Within r²SCAN, the (0001) surface of Mg15Si (space group P-6m2) (ending in 4 Mg over Mg and, on the other side, ending in Mg over 3 Mg) is found to have an average surface energy of the two slab faces of 0.57 J m⁻² and a mean direction-averaged surface stress (tensile positive) of 1.0 N/m.
Si on Hf's site next to Zr on Hf's site in monoclinic HfO2 (space group P21/c) was studied in PBE0, where its E_bind (> 0 is attractive) for (Si_Hf-Zr_Hf)• from Si_Hf• + Zr_Hf× equals 0.03 eV, its E_bind (> 0 is attractive) for (Si_Hf-Zr_Hf)× from Si_Hf× + Zr_Hf× equals 0.02 eV and its E_bind (> 0 is attractive) for (Si_Hf-Zr_Hf)′ from Si_Hf′ + Zr_Hf× equals 0.01 eV.
Within r²SCAN, the dilute limit of Al doping in CV₃Zr₃ (space group Fd3̄m) (remark: it replaces V) is found to have a ΔH_sol at saturation of -0.13 eV and a ΔV of 2.8 Å³ per solute atom.
Within r²SCAN, a random solid solution of Cu₁.₅Ag₀.₅ZnSiS₄ (space group Pc) is found to have a mean atomic volume of 18.6 Å^3/atom.
BiCuMgS₃(001) (space group P2₁/m) (S-terminated, with S and Mg beneath) was studied in r²SCAN, where its direction-averaged surface stress (tensile positive) equals 0.9 N/m.
Within r2SCAN+U, the (100) surface of SrMo2O2(P2O7)2 (space group P21/c) (ending in O over half a plane of O, O, Mo and P) is found to have a magnetic moment within the atomic spheres of the uppermost Mo atoms of 0.42 Bohr magnetons.
Ni₂O₇V₂(110) (space group C2/m) (O-terminated, with O and Ni beneath, from the bulk band edges) was studied in r2SCAN+U, where its ionization energy equals 7.66 eV.
Within r²SCAN, FeMnSi(112̄1) (space group P6̄2m) (Si-terminated, with Fe beneath) is found to have a vacuum work function of 4.56 eV.